zinc-blende-structure ZnS(110), clean, etch step CH3Cl(g) → CH3 (on 1 S) + Cl (on 1 Zn) (CH3Cl breaking its C-Cl bond), cell area 1.22 nm²; ωB97M-V//r2SCAN+rVV10 (remark: not checked against measurements); activation barrier (from the adsorbed state): 1.24 eV; transition-state energy (relative to the separated reactants): 0.65 eV; reverse barrier: 1.21 eV; overall barrier (largest rise from any state to a later one): 1.24 eV
the gas-phase dissociative electron attachment e⁻ + OsO3F2 → OsO3F + F⁻; CCSD(T)//ωB97X-D3(BJ) (remark: not checked against measurements; some of this molecule's thresholds have a large triples correction); thermochemical threshold energy at 0 K: -0.14 eV
H-terminated GaN(0001̄), neutral S atom on N's site, 0.75 ML H coverage, 1.05 nm² surface cell; HSE06-D3(BJ)//r2SCAN+rVV10 (remark: r2SCAN+rVV10 missed its lab check; its electronic state is in doubt; the polar slab has an unscreened field); segregation energy from the fifth atomic layer to the top atomic layer (a threefold site) (negative if favourable): -1.63 eV; segregation energy from the fifth atomic layer to the third atomic layer (negative if favourable): -0.14 eV
uncovered (110) face of molybdenum, C atom (in C14H20HfO; bonded to 3 C, and to Mo of the surface) of reacted Hf(MeCp)2Me(OMe) (rearranged), adsorbed at an areal density of 0.65/nm²; r2SCAN on r2SCAN+rVV10 geometries (remark: other products may be lower); Bader charge of C (ground state): -0.19 e; Bader charge of C (with the core hole, counting its charge): -1.19 e; adsorbate's gain of Bader electrons with the core hole (which overstates the charge transfer): 0.90
amorphous In-Ga-Zn oxide (In:Ga:Zn = 2:3:1), Ga atom (bonded to 4 O; 3.75 Å from the defect) at an O vacancy (charge +2; the missing O was bonded to 2 Ga and 1 Zn; nearest metals Ga at 1.7 Å, Ga at 2.3 Å, Zn at 2.5 Å, Ga at 3.4 Å and Zn at 3.7 Å); r2SCAN (remark: not checked against measurements; a learned potential made the glass; includes a lasting rearrangement of the glass; without the cell's charged background, about 0.2 eV higher per unit of positive charge; with the core hole its sign may differ); initial-state Ga 1s binding-energy shift (relative to its element's mean in the defect-free film): 0.13 eV; initial-state Ga 1s binding-energy shift (relative to the same atom without the defect): 0.03 eV
initial complex formed between Pt(CH₃)₂(CO) and H₂O in the gas phase before the oxidative-addition step that yields PtH(CH₃)₂(OH)(CO), spin multiplicity 1; ωB97M-V//ωB97X-D3(BJ) (remark: not checked against measurements); enthalpy at 298 K relative to the separated reactants: -64.0 kJ/mol
TeZn, Al_Zn-N_Te, charge 0, C3v symmetry, local vibrational mode: the 4th highest of 4 found about its light atoms, 2-fold degenerate; r2SCAN (remark: further local modes may be missing); share of the mode's kinetic energy (on the defect's Al): 0.85
Au(100) slab, initially bare, with S surface coverage of 5.9 atoms per square nanometre, reaction 1/2 S2(g) → S(surface), cell area 1.34 nm²; RPBE//r2SCAN+rVV10 (remark: r2SCAN+rVV10 missed its lab check; a rebuilt layer, which a real surface needn't reach); mean reaction energy (from zero up to this coverage): -0.80 eV; mean reaction energy (from 3.0 per nm² up to this coverage): -0.75 eV
CHF₃ on aminated monoclinic-phase HfO₂(001), 3.8 μ₂-NH₂ and 3.8 μ₂-OH per nm², molecular adsorption, coverage 0.95 nm⁻²; RPBE-D3//r2SCAN+rVV10 (remark: not checked against measurements; the surface is metastable, as it has a lower form); adsorption energy (negative if bound): -0.29 eV
amorphous ternary oxide containing gallium and zinc in a mole ratio of 2 to 1, metal with a share of the trapped electrons at an O vacancy (charge 0); r2SCAN ΔSCF (remark: not checked against measurements; a learned potential made the glass; some sites include a lasting rearrangement of the glass); core-level Zn 2p binding-energy shift (relative to its element's mean in the defect-free film, mean over 9 sites where that is Zn): 0.32 eV; core-level Zn 2p binding-energy shift (relative to its element's mean in the defect-free film, lowest of 9 sites where that is Zn): 0.03 eV; core-level Zn 2p binding-energy shift (relative to its element's mean in the defect-free film, highest of 9 sites where that is Zn): 0.76 eV; scatter (1σ) of the core-level Zn 2p binding-energy shift (over 9 sites where that is Zn): 0.26 eV
amorphous In-Ga-Zn-O (In:Ga:Zn = 1:1:4), O atom (bonded to 1 Ga and 3 Zn at 1.83 to 2.32 Å), pristine, quenched model 5; r2SCAN (remark: such values missed their lab check; a learned potential made the glass); quadrupole coupling C_Q of ¹⁷O: -2.68 MHz; field-gradient asymmetry η: 0.43
bare C54-TiSi2(001), surface Si atom (bonded to 4 Ti and 2 Si, and to Sn of the adsorbate; level with the adsorbate-free surface's top heavy atom) beside intact adsorbed Sn(NMe2)4, coverage 0.64 per nm²; PBEsol ΔSCF on r2SCAN+rVV10 geometries (remark: its lab check passed, but had no case like this; the thin slab distorts; the surface is metastable, as it has a lower form; partly dissociated, with a bond stretched by over 18%; at best metastable, as a reacted form is lower); core-level Si 2p3/2 binding energy (from the Fermi level, calibrated to one measured line): 99.34 eV; core-level Si 2p3/2 binding-energy shift (relative to the substrate's own line): 0.18 eV
amorphous ternary oxide containing indium and zinc in a mole ratio of 2 to 1, O atom (of a hydroxyl; neighbours Zn at 1.99 Å (which has 4 O), In at 2.15 Å (5 O), Zn at 2.32 Å (5 O); H at 0.987 Å; 0.99 Å from the defect) at interstitial H (charge +1; as a hydroxyl; nearest metals Zn at 2.3 Å, Zn at 2.4 Å, In at 2.7 Å, Zn at 2.9 Å and In at 2.9 Å), broadening = 1 eV, energy calibrated to expt. ZnO peak; r2SCAN with a full core hole (remark: such values missed their lab check; a learned potential made the glass); onset of the O K-edge absorption (where the cross-section reaches 0.25 Mb): 533.39 eV; centroid of the O K-edge absorption (over 528 to 548 eV): 539.38 eV; peak energy of the O K-edge absorption (1st of 2 peaks): 535.7 eV; peak energy of the O K-edge absorption (2nd of 2 peaks): 539.4 eV
Me-amd* + SiCl* formation from SiClN(C(CH₃)(NCH₃))(CH₃)* on (110)-oriented, Co/Si-terminated CoSi₂, Me-amd: N,N'-dimethylacetamidinate; optB88-vdW//rev-vdW-DF2 (remark: not checked against measurements); reaction energy (each species adsorbed separately): -0.37 eV
GaN, Cd_Ga-Mg_Ga, charge -1, spin 1/2, about Cs symmetry, nucleus: Ga with 4 N at 1.91 to 1.95 Å, 1.91 Å from the atom with the most spin, mean of 2 alike; HSE06 (remark: the isotropic part lacks core polarization); isotropic ⁶⁹Ga hyperfine coupling a: -88.8 MHz; axial ⁶⁹Ga hyperfine coupling b (A∥ = a + 2b): -1.16 MHz
α-Al₂O₃, Ga_Al-Y_Al, charge +1, spin 1/2, about C1 symmetry, nucleus: Y with 8 O at 2.07 to 3.07 Å, part of the defect, 4.24 Å from the atom with the most spin; r2SCAN on HSE06 geometries; net spin on the atom (in its Voronoi cell): 0.006 electrons
the aqueous cleavage of the Si-Si bond of SiF3-SiF3 (a cluster model of silicon) by HF, 3 further explicit waters, etchant at 1 mol/L, associative path; LC-ωPBE-D3(BJ)/SMD//B3LYP-D4 (remark: this method missed its lab check; no saddle was found, so a constrained structure stands in for it); Gibbs energy of the second transition state relative to the separated reactants (Si-Si breaks, 25 °C): 55.6 kJ/mol
amorphous Si₃N₄ surface bearing 4.3 F nm⁻² and 4.3 NH nm⁻², surface Si atom (bonded to F and 3 N; 1.7 Å below the adsorbate-free surface's top heavy atom) beside adsorbed atomic O, adsorbed at an areal density of 0.86/nm²; HSE06 ΔSCF on r2SCAN+rVV10 geometries (remark: its lab check passed, but had no case like this; one small patch, and a learned potential made the glass; the surface is metastable, as it has a lower form; a bond of the surface opens); core-level Si 2p3/2 binding energy (from the vacuum level of the adsorbate-free surface, calibrated to one measured line): 107.61 eV; core-level Si 2p3/2 binding-energy shift (relative to the substrate's own line): 0.52 eV
AsNb (I4₁md), isolated 0.68 nm thick (112) slab, asymmetric slab of 6 atomic layers, ordered H adlayer (3.2 atoms/nm²) on the Nb-terminated top surface; RPBE on rescaled r2SCAN geometries (remark: functionals differ widely on its moments); density of states at the Fermi level (per atom of the conductor): 0.462 states/(eV atom)
aqueous conversion of [Mn(H3SiO4)2(H2O)4] (octahedral, sextet, ligand bound by 2 O, protonated at O ×6) to [Mn(H3SiO4)2(H2O)3] (trigonal bipyramidal, sextet, ligand bound by 2 O, protonated at O ×6), balanced by liquid water; ligand, in any protonation state: silicate; r2SCAN-D4/SMD//B3LYP-D4 with no outer waters (remark: not checked against measurements); standard Gibbs energy change at 25 °C: 1.8 kJ/mol
Al₃Sc (Pm3̄m), L1_2 structure, uniaxial compression along [111], all other stress components relaxed; r2SCAN (remark: past the first instability in r2SCAN); true compressive stress (at 14% compressive strain): 36.0 GPa; true compressive stress (at 16% compressive strain): 40.1 GPa; true compressive stress (at 18% compressive strain): 43.2 GPa; true compressive stress (at 19% compressive strain): 44.6 GPa; true compressive stress (at 20% compressive strain): 44.2 GPa; true compressive stress (at 22% compressive strain): 36.9 GPa
fluorinated ZnO(101̄0) surface of wurtzite, 11.9 F per nm², Mo atom (bonded to 2 O and 2 Cl, and to O and F of the surface) of intact adsorbed MoO2Cl2, adsorbed at an areal density of 0.75/nm²; r2SCAN on r2SCAN+rVV10 geometries (remark: the surface is metastable, as it has a lower form; partly dissociated, with a bond stretched by over 18%; at best metastable, as a reacted form is lower; a bond of the surface opens); Bader charge of Mo (ground state): 2.66 e
C (Fd-3m), N on C's site, charge -1, C3v symmetry, atom: the defect's N, with 3 C as neighbours; PBEsol at r2SCAN's lattice; single-atom (Einstein) wavenumber (stiffest axis, with all other atoms held): 1009 cm-1
Ir(cyclo[CH₂CH₂CHCHCH₂CHCHCH])(EtCp)* → Ir(EtCp)* + cyclo[CH₂CH₂CHCHCH₂CHCHCH]* on Ir(100); harmonic transition-state theory on RPBE//rev-vdW-DF2 (remark: an adsorbate's ring lies on the surface, and has nearly left its metal; DFT didn't follow the whole path); log10 of the forward rate constant in s⁻¹ (200 °C): -0.1; log10 of the forward rate constant in s⁻¹ (300 °C): 2.3; log10 of the forward rate constant in s⁻¹ (400 °C): 3.9
C-type O₃Y₂, Al_Y-N_O, charge 0, C1 symmetry, atom: the defect's N, with 1 Al, 3 Y and 3 O as neighbours; r2SCAN; single-atom (Einstein) wavenumber (stiffest axis, with all other atoms held): 511 cm-1; single-atom (Einstein) wavenumber (middle axis, with all other atoms held): 348 cm-1; single-atom (Einstein) wavenumber (softest axis, with all other atoms held): 339 cm-1
(110)-oriented tungsten with 4.7 × 10¹⁴ fluorine atoms/cm² added to its bare surface, recoil ejection of WF from the surface, WF incl. shared ligands, outward surface-normal recoil of 11.75 eV (one trajectory), 10 W-W, 1 W-F, 1 F-W surface bonds, W 1.52 Å below the top atom, 0.85 nm² cell, 0 K; r2SCAN molecular dynamics; magnetic moment within the WF's atomic spheres (at 16.11 fs): 0.00 μB; magnetic moment within the WF's atomic spheres (at 33.52 fs): 0.00 μB; magnetic moment within the WF's atomic spheres (at 51.32 fs): 1.50 μB; magnetic moment within the WF's atomic spheres (at 74.58 fs): 2.78 μB; magnetic moment within the WF's atomic spheres (at 98.11 fs): 3.12 μB; magnetic moment within the WF's atomic spheres (at 132.54 fs): 3.57 μB
missing oxygen atom in amorphous In-Ga-Zn oxide with In, Ga and Zn in the atomic ratio 2:1:2, electron chemical potential at the CBM, 27 sampled sites that can bind excess electrons; HISS (remark: a learned potential made the glass; not checked against measurements); share of sites whose stable charge is 0: 33 %
Si₅₂N₅₆H₁₆ supercell representing Si-rich amorphous SiN:H with 13 at% H, one triplet O2 molecule, most stable site in a single supercell, center 2.16 Å from the nearest unperturbed host atom, shortest guest–host distance d(O–H) = 2.08 Å; PBE0-D3(BJ) on r2SCAN+rVV10 geometries (remark: not checked against measurements; the glass is a bond-switching model; the search can miss sites where the gas takes an electron or reacts); solution energy (from the free gas, negative if bound): 0.06 eV
amorphous In-Ga oxide (In:Ga = 1:1), O atom (neighbours Ga at 1.94 Å (which has 4 O), Ga at 1.97 Å (5 O), In at 2.04 Å (4 O)), defect-free, quenched sample 7, 1 eV broadening, energy scale calibrated to ZnO's measured peak; r2SCAN with half a core hole (remark: such values missed their lab check; a learned potential made the glass); onset of the O K-edge absorption (where the cross-section reaches 0.25 Mb): 530.86 eV; centroid of the O K-edge absorption (over 528 to 548 eV): 539.04 eV; peak energy of the O K-edge absorption (1st of 3 peaks): 532.0 eV; peak energy of the O K-edge absorption (2nd of 3 peaks): 534.8 eV; peak energy of the O K-edge absorption (3rd of 3 peaks): 541.2 eV
reaction Ru(dmbd)(CO)₃* → Ru(CO)₃* + dmbd* on Ru(0001) precovered with 3.8 NH per nm², 1.59 nm² cell, dmbd: 2,3-dimethylbutadiene; harmonic transition-state theory on optB88-vdW//rev-vdW-DF2 (remark: the same calculation in rev-vdW-DF2 missed its lab check on clean surfaces' barriers; a ligand is bound by another atom than usual; a lower path may have been missed; only an estimate, as no saddle converged; may be too fast, as any rise to the separated fragments isn't counted); log10 of the forward rate constant in s⁻¹ (200 °C): -5.0; log10 of the forward rate constant in s⁻¹ (300 °C): -1.8; log10 of the forward rate constant in s⁻¹ (400 °C): 0.5
amorphous In-Ga-Zn-O (In:Ga:Zn = 3:2:1), O atom (bonded to 3 In and 1 Zn; 3.53 Å from the defect) at an O vacancy (charge +2; the missing O was bonded to 1 In, 1 Ga and 2 Zn; nearest metals Ga at 2.3 Å, Zn at 2.3 Å, Zn at 2.5 Å, In at 2.6 Å and Zn at 3.1 Å); LAK on r2SCAN geometries (remark: such values missed their lab check; a learned potential made the glass); quadrupole coupling C_Q of ¹⁷O: -3.06 MHz
bulk crystalline ScF₃ (Pm-3m), etch reaction ScF3(s) + 3 H2O(g) → Sc(OH)3(g) + 3 HF(g); rev-vdW-DF2//r2SCAN+rVV10 (remark: only r2SCAN+rVV10 has a lab check's verdict); overall reaction energy per atom removed: 5.12 eV